Computed values

crystal & space group & case & method & remark & result \\
\hline
Y2In2AlN5 & R-3m & +1.5% shear strain between [0001] and [11-20] & PBEsol & - & computed energy band gap 1.33 eV \\
TaNbMo6 & P4/mmm & biaxial ε∥ = -1%, (100) plane & r²SCAN & - & lattice constant c 6.308 Å; ρ 11.05 g/cm3; mean distance to the closest neighbouring atom 2.728 Å; distance from niobium to the closest atom in its first coordination shell 2.729 Å; longest Nb bond length in the first coordination shell 2.762 Å; out-of-plane strain normal to (100) 0.934 % \\
CuPS3 & P42/mnm & at 4 GPa & r²SCAN & - & V/N 18.8 A^3/atom \\
Y5SbAs4 & Immm & lattice fixed to that of Sc5SbAs4 & PBEsol & - & DOS within ~0.2 eV of EF 0.151 states/eV per atom \\
Pd9AgAu2 & P-3m1 & - & PBEsol & - & DOS within ~0.4 eV of EF 1.240 states/eV per atom; highest zone-center phonon frequency of the computed cell 216.4 cm-1; enthalpy of mixing ΔH_mix from the Pm-3m end members Pd3Ag and Pd3Au -2.946 meV atom⁻¹ \\
Pd4Se3S5 & P3m1 & - & r2SCAN+D3(BJ) & - & formation energy per atom -0.32 eV per atom \\
Mg2HgZn3Te6 & P3m1 & - & PBEsol0 & - & computed minimum direct energy gap 1.988 eV \\
InGaSb2 & P4/nmm & - & HSE06 & - & DOS within ~0.4 eV of EF 0.350 states/eV per atom \\
Cd2Al3InO8 & R-3m & - & PBEsol & - & incompressibility 168 GPa \\
ZrSn2S3Se3 & P3m1 & - & PET-OMat-S+D3(BJ) (machine-learned potential) & - & incompressibility 34 GPa \\
Zn2GaPN4 & I-4 & - & AM05 & - & hole effective mass mh* harmonically averaged over directions 0.979 m_0 \\
Mg3MoAs4 & Pmn2_1 & - & HSE06 & - & computed energy band gap 0.97 eV \\
In2Se2BrI & Cm & - & r2SCAN+D3(BJ) & - & formation energy per atom -0.84 eV per atom \\
Ta2Mn & I4/mmm & - & HSE03+SOC & without LO-TO splitting & highest-frequency Γ mode without LO–TO splitting 279 cm-1 \\
V4WRu & Cmmm & - & HSEsol & - & V/N 13.1 A^3/atom \\
CdHg3O4 & Pm & biaxial ε∥ = -1%, (010) plane & PET-MAD-S 1.6+D3(BJ) (machine-learned potential) & - & energy difference ΔE with respect to the unstrained lattice 1.760 meV atom⁻¹; average of the two in-plane principal stresses (tension taken as positive) -1.834 GPa \\